DFT-HSE06 gives Ni-for-Se substitution in a freestanding 1T-phase PtSe2 monolayer (remark: such sites, shapes and spins missed their lab check) a net spin moment (charge +1) of 1 μB, a distance from the Ni atom to its nearest neighbour, Pt (charge 0) of 2.45 Å, a Bader charge of the Ni atom (charge 0) of 0.49 e, a net spin moment (charge -1) of 1 μB, a distance from the Ni atom to its nearest neighbour, Pt (charge -1) of 2.43 Å and a Bader charge of the Ni atom (charge -1) of 0.55 e.
LAK on r²SCAN geometries gives a Zn atom (bonded to 4 O at 1.86 to 2.13 Å) in a-InGaZnO4 at a low density of 5.53 g/cm³ (undefected host, quenched structure no. 5) (remark: such values missed their lab check; a learned potential made the glass; the sign means little, as η is near 1) a quadrupole coupling C_Q of ⁶⁷Zn of 27.3 MHz.
DFT-r2SCAN predicts that a self-supporting film (orientation (111), thickness 0.66 nm) of Rh (elemental rhodium) (Fm-3m) (slab of 3 atomic layers, ordered N adlayer (8 atoms/nm²) on the top surface) (remark: this method missed its lab check on elements' work functions; magnetic here, unlike the bulk, perhaps spuriously; the adsorbed layer is unstable against desorbing as molecules) has a work function (mean of the top and bottom faces) of 5.58 eV.
r²SCAN+rVV10 gives one Sn adatom on free-standing monolayer 1H-MoS2 with a 21.8° pentagon-heptagon tilt boundary containing Mo-Mo bonds (adsorbed state, relaxed) (remark: this method missed its lab check) a distance from the sheet's mid-plane of 2.69 Å.
DFT-r2SCAN gives an In atom (bonded to 6 O; 3.36 Å from the defect) at interstitial H (charge -1; as H on metal; nearest metals In at 1.9 Å, In at 2.0 Å, Ga at 2.8 Å, Ga at 3.2 Å and In at 3.4 Å) in a-InGaO (In:Ga = 3:1) (remark: not checked against measurements; a learned potential made the glass; usually not the lowest form at this charge; without the cell's charged background, about 0.2 eV higher per unit of positive charge; with the core hole its sign may differ) an initial-state In 1s binding-energy shift (relative to its element's mean in the defect-free film) of -0.12 eV and an initial-state In 1s binding-energy shift (relative to the same atom without the defect) of -0.05 eV.
transition-state theory on optB88-vdW//r²SCAN+rVV10 gives the reaction OH* + EtOH → OEt* + H2O (EtOH = ethanol) on amorphous WO3 with 4.1 OH/nm² (model of the native oxide on W) (1.46 nm² periodic slab, gas held at 10 Pa) (remark: r2SCAN+rVV10 missed its lab check on sticking probabilities; one patch of a glass that a learned potential made) a Arrhenius activation energy of the reaction from the adsorbed state (250 °C) of 1.32 eV, a log10 of the rate constant of the reaction from the adsorbed state in s⁻¹ (250 °C) of 0.3, a log10 of the reverse rate constant in s⁻¹ (250 °C) of 8.6 and a log10 of the reaction probability per collision (250 °C) of -8.9.
r²SCAN+rVV10 predicts that layered hexagonal (held flat) GaN with compensating vacancies on 4.17% of the cation sites and compensating vacancies on 4.17% of the N sites (no external stress, supercell composition Ga46N46) has a mean Bader charge of Ga of 1.69 e and a mean Bader charge of N of -1.69 e.
transition-state theory on RPBE gives a Hf adatom on Ni(111) (remark: the same calculation in r2SCAN+rVV10 missed its lab check on barriers) a rate per path of hopping in the easiest direction (25 °C) of 2.7e+10 s⁻¹ and a rate per path of hopping in the easiest direction (100 °C) of 6.2e+10 s⁻¹.
r²SCAN+rVV10//rev-vdW-DF2 gives the reaction AlCpI* → Al(Cp)* + I* on Al/Sc-terminated Al3Sc(111) (remark: this method puts whole depositions too far uphill) a reaction energy (each species adsorbed separately) of -0.29 eV.
PBE0-D3(BJ) on r²SCAN+rVV10 geometries gives one H2 molecule in phosphosilicate glass with one P to eight Si (modelled as Si32P4O74) (at one cell's bottleneck, in a ring of 9 Si, 1 P and 10 O atoms, centred 2.13 Å from the nearest atom of the undisturbed glass, closest contact H to O 2.35 Å) (remark: not checked against measurements; the glass is a bond-switching model) a barrier to permeation (highest point of the easiest path through the glass, relative to the free gas) of 0.21 eV and a barrier to diffusion (highest point of the easiest path through the glass, relative to the lowest site) of 0.35 eV.
r²SCAN+rVV10 gives the 180° domain wall on (010) in polar orthorhombic (Pca21) HfO2 (with the tetragonal pattern kept and the polar layers shifted by half a cell, strained across the polar axis by 0% along a and +1.5% along b) a mean bond length of Hf (inside a domain) of 2.150 Å, a mean bond length of Hf (at the wall) of 2.184 Å and a mean bond length of Hf (at the moving wall's transition state) of 2.129 Å.
ωB97M-V//ωB97X-D3(BJ) predicts that the gas-phase ligand exchange WH2Cp2 + SiH2Cl2 → WHCp2Cl + SiH3Cl has a Eckart tunneling factor at the highest transition state (100 °C) of 1, a Eckart tunneling factor at the highest transition state (200 °C) of 1, a Eckart tunneling factor at the highest transition state (300 °C) of 1 and a Eckart tunneling factor at the highest transition state (400 °C) of 1.
ωB97M-V/SMD//B3LYP-D4 predicts that the third transition state in the aqueous cleavage of the Si-O bond of Si(OSi(OH)3)2(OH)-OSi(OH)3 (a cluster model of SiO2) by OH⁻ (3 further explicit waters, etchant at 1 mol/L, associative path; at this point: Si-O breaks) has a Si-O Wiberg bond order (bond to the leaving group) of 0.23, an intrinsic atomic orbital charge on the central Si of 1.91 e and an intrinsic atomic orbital charge on the leaving O of -1.04 e.
LAK on r²SCAN geometries gives an O atom (bonded to 3 In and 1 Ga at 1.87 to 2.49 Å) in amorphous In-Ga-Zn-O (In:Ga:Zn = 10:1:1) (undefected host, quenched structure no. 4) (remark: such values missed their lab check; a learned potential made the glass) a quadrupole coupling C_Q of ¹⁷O of 2.80 MHz.
RPBE//rev-vdW-DF2 predicts that the elementary step *CH3CHCH → *CH3CCH + *H over Sc/Si-terminated ScSi(010) (lattice parameters ordered c < a < b) (remark: the program warned about an electronic state) has an activation barrier from the adsorbed reactant of 1.30 eV.
r²SCAN+rVV10 gives wurtzite-structure AlN with 25% of its cation sites occupied by Sc ((0001) layer, -1% biaxial strain, one quasi-random Al36Sc12N48 structure, lowest polarization-inversion path found with no constraint on the path, 48 formula units) a volume per cation site (at the transition state) of 22.55 Å³, a c/a ratio (at the transition state) of 1.608 and a calculated band gap (at the transition state) of 3.8 eV.